r²SCAN gives the (010) surface of Ba3LaO4 (space group C2/m) (9.4 Å film) a DOS within ~0.2 eV of E$_F$ of 0.341 states/eV per atom.